DD-r2SCAN run on silicon (Si), substitutional N atom adjacent to a substitutional Au atom, μ_tot(q = +1) = 1 μB, μ_tot(q = 0) = 2 μB (remark: the spin is unsure; the carrier changes its orbital on the way; such barriers missed their lab check, and real ones can be far lower) finished: Marcus barrier for electron capture in charge state +1 = 1.86 eV, Marcus activation energy for hole capture by the defect in charge state 0 = 0.01 eV
hybrid DFT (HSE06) run on cassiterite (tin dioxide), Y-for-Sn substitution, μ_tot(q = +1) = 2 μB, μ_tot(q = 0) = 1 μB (remark: from an extrapolated curve; such values missed their lab check) finished: Franck–Condon relaxation energy in charge state +1 after a vertical transition from charge state 0 = 1.11 eV, Huang–Rhys factor S for relaxation in charge state +1 from the geometry of charge state 0 = 38
r2SCAN+rVV10 run on uncovered (0001) face of ruthenium, gain peak (mostly the C-O stretch of CO bonded to Ru) in the infrared difference spectrum (after less before, reacting groups only, field normal to the surface, 20 cm-1 line width) of the step CoCp(CO)2 → Co(C5H5)(CO)* + CO*, cell area 1.0 nm² (remark: such values missed their lab check in r2SCAN+rVV10; the product may have lower forms) finished: band position (harmonic approximation) = 1986 cm-1
RPBE//r2SCAN+rVV10 run on initially bare Nb(110), after adsorbing 3.3 N per nm², reaction N(g) → N(surface), 0.92 nm² cell (remark: r2SCAN+rVV10 missed its lab check) finished: mean energy of reaction for building up this coverage from zero = -7.30 eV